DFT results

crystal; system; method; remark; ²H quadrupole coupling constant C_Q [MHz]; electric field gradient asymmetry parameter
In-Zn-O in the amorphous phase (In:Zn at. ratio 1:5); "H atom (of a hydroxyl; nearest O at 1.002 and 1.60 Å; its O has Zn at 1.98 Å (which has 3 O), Zn at 2.02 Å (4 O), Zn at 2.34 Å (6 O)) at interstitial H (charge -1; as a hydroxyl; nearest metals Zn at 2.4 Å, Zn at 2.5 Å, Zn at 2.7 Å, Zn at 2.8 Å and Zn at 2.8 Å)"; LAK on r2SCAN geometries; "such values missed their lab check, which had only other elements; a learned potential made the glass; it may ionize in a larger cell; metals trap two of the electrons, and in HSE06 such forms are almost never as stable as charge +1"; 0.186; 0.07
Ga-Zn-O in the amorphous phase (Ga:Zn at. ratio 2:1); "H atom (neighbours Zn at 1.63 Å (which has 3 O), Ga at 1.87 Å (4 O); nearest O at 2.45 and 2.45 Å) at interstitial H (charge -1; as H on metal; nearest metals Zn at 1.6 Å, Ga at 1.9 Å, Ga at 2.9 Å, Ga at 2.9 Å and Ga at 3.0 Å)"; r²SCAN; "such values missed their lab check, which had only other elements; a learned potential made the glass; usually not the lowest form at this charge; the sign means little, as η is near 1"; 0.043; 0.89